At the RPBE on rescaled rev-vdW-DF2 geometries level, substitutional Zn on one Sc site 2.6 Å below the Sc-terminated ScSi(010) surface (axes c < a < b) (remark: the same calculation in rev-vdW-DF2 missed its lab check on pure metals) shows a substitution energy (Zn taken from solid Zn, Sc returned to solid Sc) of 2.53 eV and a segregation energy (from the like site 4.8 Å deep, negative if this site is favored) of 0.00 eV.
According to RPBE on rescaled rev-vdW-DF2 geometries, a single Sb_Ti substitution 2.2 Å below the (100) surface of TiN (remark: the same calculation in rev-vdW-DF2 missed its lab check on pure metals; run without spin, though it may be magnetic) has a substitution energy (Sb taken from gaseous SbH3 minus 3/2 H2, Ti returned to solid Ti) of 7.05 eV and a segregation energy (from the like site 4.2 Å deep, negative if this site is favored) of 0.25 eV.
According to rev-vdW-DF2, substitutional Mg at the Zr site 4.3 Å below the Si-terminated ZrSi2(021) surface (axes c < a < b) (remark: this method missed its lab check on pure metals) has a substitution energy (Mg taken from solid Mg, Zr returned to solid Zr) of 3.14 eV and a segregation energy (from the like site 4.6 Å deep, negative if this site is favored) of 0.11 eV.
According to BEEF-vdW on rescaled rev-vdW-DF2 geometries, one Ir_Si substitutional defect at 0.6 Å depth under the h-MoSi2(10-11) surface with Si termination (remark: the same calculation in rev-vdW-DF2 missed its lab check on pure metals) has a substitution energy (Ir taken from solid Ir, Si returned to solid Si) of 0.89 eV and a segregation energy (from the like site 4.5 Å deep, negative if this site is favored) of -0.92 eV.
According to rev-vdW-DF2, a γ-TiAl(110) slab with one Ir-for-Al substitution in the top atomic layer of its Al-terminated surface (indices of the four-atom cell) (remark: this method missed its lab check on pure metals) has a substitution energy (Ir taken from solid Ir, Al returned to solid Al) of -0.49 eV and a segregation energy (from the like site 5.5 Å deep, negative if this site is favored) of 0.50 eV.
At the RPBE on rescaled rev-vdW-DF2 geometries level, substitutional Ta at the Co site 3.8 Å below the Co/Si-terminated CoSi2(110) surface (remark: the same calculation in rev-vdW-DF2 missed its lab check on pure metals; metastable, as the impurity lies lower away from the site) shows a substitution energy (Ta taken from solid Ta, Co returned to ferromagnetic solid Co) of 2.29 eV.
At the r2SCAN+rVV10 on rescaled rev-vdW-DF2 geometries level, Ta in place of one Al atom 2.9 Å below the Al-terminated NiAl(100) surface (remark: the same calculation in rev-vdW-DF2 missed its lab check on pure metals; the clean slab may be magnetic) shows a substitution energy (Ta taken from solid Ta, Al returned to solid Al) of 1.46 eV.
According to RPBE on r2SCAN geometries, hafnium in place of an tungsten atom in amorphous Ni55W45 (mean over sites) (remark: not checked against measurements; a learned potential made the glass; only 1 site gave a value) has a substitution energy (against bulk Hf and bulk W) of -0.73 eV.
At the r2SCAN+rVV10 on rescaled rev-vdW-DF2 geometries level, a single Rh_Si substitution in the top atomic plane of the Si-terminated (011) surface of MnP-type RhSi (axes b < a < c) (remark: the same calculation in rev-vdW-DF2 missed its lab check on pure metals) shows a substitution energy (Rh taken from solid Rh, Si returned to solid Si) of 2.58 eV and a segregation energy (from the like site 4.2 Å deep, negative if this site is favored) of -0.96 eV.
At the r2SCAN level, beryllium in place of an tantalum atom in amorphous Ta75Si25 (mean over sites) (remark: not checked against measurements; a learned potential made the glass) shows a substitution energy (against bulk Be and bulk Ta) of 0.47 eV.
At the BEEF-vdW on rescaled rev-vdW-DF2 geometries level, Cu on one N site 2.4 Å below the N-terminated ε-TaN(10-11) surface (remark: the same calculation in rev-vdW-DF2 missed its lab check on pure metals) shows a substitution energy (Cu taken from solid Cu, N returned to gaseous NH3 minus 3/2 H2) of 5.68 eV and a segregation energy (from the like site 4.8 Å deep, negative if this site is favored) of -0.82 eV.
According to RPBE on rescaled rev-vdW-DF2 geometries, one Ir solute atom at a top-plane substitutional site of the Ru(10-15) stepped surface (remark: the same calculation in rev-vdW-DF2 missed its lab check on pure metals) has a substitution energy (Ir taken from solid Ir, Ru returned to solid Ru) of -0.32 eV and a segregation energy (from the like site 3.9 Å deep, negative if this site is favored) of -0.12 eV.
At the RPBE on rescaled rev-vdW-DF2 geometries level, substitutional Ge at the Ni site 3.3 Å below the Ni/Si-terminated NiSi(010) surface (axes b < a < c) (remark: the same calculation in rev-vdW-DF2 missed its lab check on pure metals) shows a substitution energy (Ge taken from solid Ge, Ni returned to ferromagnetic solid Ni) of 2.96 eV and a segregation energy (from the like site 5.0 Å deep, negative if this site is favored) of -0.10 eV.
According to r2SCAN+rVV10 on rescaled rev-vdW-DF2 geometries, Sc substituting for one Rh atom at a depth of 4.3 Å in Al/Rh-terminated RhAl(110) (remark: the same calculation in rev-vdW-DF2 missed its lab check on pure metals) has a substitution energy (Sc taken from solid Sc, Rh returned to solid Rh) of 2.53 eV.
According to BEEF-vdW on rescaled rev-vdW-DF2 geometries, Sn substituting for one Ti atom at a depth of 5.1 Å in Si/Ti-terminated TiSi(210) (axes b < c < a) (remark: the same calculation in rev-vdW-DF2 missed its lab check on pure metals) has a substitution energy (Sn taken from solid α-Sn, Ti returned to solid Ti) of 4.66 eV.
According to rev-vdW-DF2, Mo substituting for one Ti atom at a depth of 0.2 Å in Si/Ti-terminated Ti5Si3(0001) (remark: this method missed its lab check on pure metals) has a substitution energy (Mo taken from solid Mo, Ti returned to solid Ti) of 0.61 eV and a segregation energy (from the like site 5.1 Å deep, negative if this site is favored) of -0.14 eV.
At the BEEF-vdW on rescaled rev-vdW-DF2 geometries level, Rh-doped Mo(111) (one substitutional dopant, site 0.7 Å below the surface) (remark: the same calculation in rev-vdW-DF2 missed its lab check on pure metals) shows a substitution energy (Rh taken from solid Rh, Mo returned to solid Mo) of -0.17 eV and a segregation energy (from the like site 5.2 Å deep, negative if this site is favored) of -0.80 eV.
At the r2SCAN level, gallium in place of an tantalum atom in amorphous Ni50Ta50 (mean over sites) (remark: not checked against measurements; a learned potential made the glass; only 2 sites gave a value) shows a substitution energy (against bulk Ga and bulk Ta) of -0.64 eV.
According to RPBE on r2SCAN geometries, B on Ti's site in amorphous TiB2 (mean over sites) (remark: not checked against measurements; a learned potential made the glass) has a substitution energy (against bulk B and bulk Ti) of 3.43 eV.
According to r2SCAN, vanadium in place of an tantalum atom in amorphous Ta2N (mean over sites) (remark: not checked against measurements; a learned potential made the glass) has a substitution energy (against bulk V and bulk Ta) of -0.21 eV.
According to r2SCAN, palladium in place of an titanium atom in amorphous Ti38B25N37 (mean over sites) (remark: not checked against measurements; a learned potential made the glass) has a substitution energy (against bulk Pd and bulk Ti) of 2.82 eV.
At the PBEsol on r2SCAN geometries level, platinum in place of an titanium atom in amorphous Ti42Si8N50 (mean over sites) (remark: not checked against measurements; a learned potential made the glass) shows a substitution energy (against bulk Pt and bulk Ti) of 3.06 eV.
According to RPBE on rescaled rev-vdW-DF2 geometries, Zn_Ti defect at a depth of 4.6 Å in Si/Ti-terminated C54-TiSi2(131) (axes a < b < c) (remark: the same calculation in rev-vdW-DF2 missed its lab check on pure metals) has a substitution energy (Zn taken from solid Zn, Ti returned to solid Ti) of 3.01 eV.
According to RPBE on r2SCAN geometries, potassium in place of an nickel atom in amorphous Ni55W45 (mean over sites) (remark: not checked against measurements; a learned potential made the glass) has a substitution energy (against bulk K and bulk Ni) of 6.31 eV.